First-principles data

Within WC, Y3CF5 (space group P-62m) is found to have a calculated smallest direct gap of 1.280 eV.

Within rev-vdW-DF2, a nanosheet of MoTe₄Ti is found to have a density of states within about 0.2 eV of the Fermi level of 0.672 states/eV per atom.